Calculated properties

Within DFT-r2SCAN, orthorhombic SnSiO₄ [Pnc2] (remark: doubtful: it includes the strain energy of another functional's geometry) is found to have an energy of mixing from SnO2 and SiO2 in the Pbcn structure of 106.2 meV/atom.